According to r2SCAN+SOC, a (100)-oriented tetragonal Np$_2$Pt$_2$In surface (P4/mbm, No. 127) (11.4 Å film) has a work function Φ of 3.19 eV.
At the GGA-PBEsol level, Zn substituting for Pt (next to 4 Ag and 8 Pt) in ZrPt6Ag (P4/mmm) (16.7% Zn) shows a DOS near E$_F$ (about ±0.4 eV) of 0.414 states/eV per atom.
At the r²SCAN level, a (100)-oriented orthorhombic Mn$_3$Ga$_2$Al surface (Cmmm, No. 65) (5.7 Å film) shows a surface energy γ of 1.38 J/m².
According to r²SCAN, an aluminum-on-mercury substitution in monoclinic CuHgF$_5$ (C2/m, No. 12) (1 in 4) has a unit-cell parameter a of 7.400 Å, a cell length b of 7.933 Å, a length of lattice vector c of 3.757 Å, an average distance from the impurity site to the 6 nearest atoms of 1.839 Å and a relative change in mean atomic volume of -5.553 %.
At the PBEsol+D3 level, Sb4SiSe2S6 (R3m) shows a hole eff. mass (directional harmonic avg.) of 0.612 m_e and a mixing enthalpy with respect to F$\bar{4}$3m Sb$_4$SiSe$_8$ and F$\bar{4}$3m Sb$_4$SiS$_8$ of 2.939 meV atom⁻¹.
According to LDA, the (110) surface of NbMo2Pt (Ama2) (10.2 Å film) has a DOS near E$_F$ (about ±0.2 eV) of 0.994 states/eV per atom.
At the TM level, a (10$\bar{1}$0)-oriented rhombohedral NaYTl$_2$Cl$_6$ surface (R$\bar{3}$, No. 148) (8.7 Å film) shows an electron affinity (EA) of 2.69 eV.
At the MVS level, a (11$\bar{2}$0)-oriented hexagonal HfNb$_2$WN$_4$ surface (P$\bar{6}$m2, No. 187) (7.4 Å film) shows a theoretical bandgap of 0.00 eV.
According to PET-OMat-S (machine-learned potential), a bismuth-on-zirconium substitution in rhombohedral Y$_5$Zr$_3$N$_8$ (R$\bar{3}$m, No. 166) (1 in 6) has a ΔE$_{sub}$ of 5.98 eV.
According to HSE, a thin film exposing the (100) face of Ta$_3$V$_2$C$_5$ (about 9 Å thick ({211} on the underlying cubic axes)) has a DOS near E$_F$ (about ±0.2 eV) of 0.219 states/eV per atom.
At the BEEF-vdW level, a (0001)-oriented rhombohedral Ir$_3$Cu$_2$ surface (R$\bar{3}$m, No. 166) (10.7 Å film) shows a theoretical bandgap of 0.00 eV.
According to HSE, a tungsten-on-niobium substitution in tetragonal NbRh (P4/mmm, No. 123) (12.5% W) has a DOS near E$_F$ (about ±0.4 eV) of 0.579 states/eV per atom.
At the GGA-PBEsol level, a (11$\bar{2}$0)-oriented trigonal CoAl surface (P3m1, No. 156) (5.3 Å film) (remark: doubtful) shows a DOS near E$_F$ (about ±0.2 eV) of 0.964 states/eV per atom and a spin polarisation of the electronic states near the Fermi level of -45.38 %.
At the PET-MAD-S 1.6 (machine-learned potential) level, orthorhombic ScAuSnS$_2$Se (Cmcm, No. 63) shows a ΔE$_f$ of -1.03 eV atom⁻¹.
According to PBEsol+DMFT, the (0001) surface of CoPt2Al4 (R-3m) (13.5 Å film) has a theoretical bandgap of 0.00 eV.
At the MS-B86bl level, the (110) surface of MoNi2Al (P4/mmm) (7.6 Å film) shows a work function Φ of 4.42 eV.
According to GGA-PBEsol, a (101)-oriented tetragonal MgCoB surface (P4/nmm, No. 129) (11.9 Å film) has a surface energy γ of 2.19 J/m².
At the optB88-vdW level, a (001)-oriented monoclinic Au$_3$Ag$_2$Zn$_2$ surface (C2/m, No. 12) (6.3 Å film) (remark: doubtful: it includes the strain energy of another functional's geometry) shows a surface energy γ of 1.61 J/m².
At the GGA-PBEsol level, the (101) surface of ThCr2Si2-type LaCo2P2 (I4/mmm) (3.5 Å film) shows a theoretical bandgap of 0.00 eV. As measured, bulk LaCo2P2 (I4/mmm) has a band gap of 0 eV (a metal, no gap).
According to MS2, tetragonal LaW$_2$Si$_2$C (P4/mmm, No. 123) has a DOS near E$_F$ (about ±0.4 eV) of 0.436 states/eV per atom.
According to r²SCAN, Sr4Cr3O10 (I4/mmm) (remark: not the ground state; doubtful) has a DOS near E$_F$ (about ±0.4 eV) of 0.445 states/eV per atom and a spin polarisation of the electronic states near the Fermi level of 99.96 %.
At the HISS+SOC level, a (110)-oriented tetragonal AlSb surface (P4$_2$/mnm, No. 136) (13.3 Å film) shows an ionization energy of 5.53 eV. Measurements on AlSb (F-43m) find an ionisation energy of 5.22 eV (single crystal, (110) face, 2e+17 carriers per cm³, 300 K, p-type, photoemission threshold).
At the LDA level, a phosphorus-on-sulfur substitution (site 1 of 7) in trigonal Hf$_3$ZrS$_7$Se (P3m1, No. 156) (1 in 28) (remark: doubtful: it includes the strain energy of another functional's geometry) shows a ΔE$_{sub}$ of 2.62 eV.
According to MACE-MPA-0 (machine-learned potential), triclinic Cd$_2$MgZnO$_4$ (P1, No. 1) has a shear modulus (VRH average) of 29.04 GPa, a Young's modulus E in the Hill approximation of 79.59 GPa, a highest zone-center phonon frequency of the computed cell of 506.6 cm-1, a mixing enthalpy with respect to Cm CdZnO$_2$ and Cm CdMgO$_2$ of -1.814 meV atom⁻¹, a Poisson's ratio (Voigt–Reuss–Hill average) of 0.370 and a longitudinal wave velocity of the polycrystalline aggregate of 5.095 km/s.